Simulation summary

## O-vacancy defect near the interface of an amorphous ZrO2 film on amorphous Al2O3, at a depth of 0.1 Å in amorphous Al2O3 from interface 1
HISS results
remark: one site in one model; a metastable level in HSE06; a nearby site is lower; a lower state of another sort isn't counted; the same calculation in HSE06 missed its lab check
0/-1 trap level above the valence band edge of amorphous ZrO2: 4.99 eV